Computed values

With r2SCAN+rVV10, we obtain for a perovskite cell of 8 BaTiO3 units with co-substitution of 1 Ba by Na and 1 O by F (lowest arrangement found, stress-free, space group P1) (remark: not checked against measurements; functionals give different space groups) a mean Ba–X distance (X = bonded atom) of 2.820 Å, a length of the shortest bond to any barium atom of 2.731 Å, a Ba-site ECoN of 11.9, a greatest distance of any Ba atom from its ideal site of 0.12 Å, a mean Na–X distance (X = bonded atom) of 2.746 Å and a length of the shortest bond to any sodium atom of 2.525 Å.
With r2SCAN+rVV10, we obtain for Sc-substituted perovskite BaZrO3 (1 Sc_Zr + 1 H_i per 8 f.u.) (lowest arrangement found, stress-free, space group Pm) (remark: not checked against measurements) a mean Ba–X distance (X = bonded atom) of 2.947 Å, a length of the shortest bond to any barium atom of 2.797 Å, a Ba-site ECoN of 11.5, a greatest distance of any Ba atom from its ideal site of 0.10 Å, a mean Zr–X distance (X = bonded atom) of 2.100 Å and a length of the shortest bond to any zirconium atom of 1.995 Å.
With r2SCAN+rVV10, we obtain for In-substituted perovskite BaZrO3 (1 In_Zr + 1 H_i per 8 f.u.) (lowest arrangement found, stress-free, space group Pm) (remark: not checked against measurements) a mean Ba–X distance (X = bonded atom) of 2.946 Å, a length of the shortest bond to any barium atom of 2.794 Å, a Ba-site ECoN of 11.4, a greatest distance of any Ba atom from its ideal site of 0.11 Å, a mean Zr–X distance (X = bonded atom) of 2.100 Å and a length of the shortest bond to any zirconium atom of 1.963 Å.